Calculated properties

When KH3PO3F (space group P21/c) is calculated with r²SCAN, the single-crystal elastic constant C44 is 11.7 GPa, the single-crystal elastic constant C55 is 10.5 GPa, the single-crystal elastic constant C66 is 9.0 GPa, the single-crystal elastic constant C15 is 1.3 GPa, the single-crystal elastic constant C25 is 1.8 GPa and the single-crystal elastic constant C35 is 2.7 GPa.

When Hf<sub>2</sub>PtGa<sub>2</sub> (space group P4/mbm) is calculated with r²SCAN, the Hf 5d PDOS per atom integrated over occupied states is 3.0, the centre of gravity of the occupied Hf 5d states with respect to the Fermi energy is -2.33 eV, the Pt 5d PDOS per atom integrated over occupied states is 8.8, the centre of gravity of the occupied Pt 5d states with respect to the Fermi energy is -3.86 eV, the Ga 4s PDOS per atom integrated over occupied states is 1.0 and the centre of gravity of the occupied Ga 4s states with respect to the Fermi energy is -7.46 eV.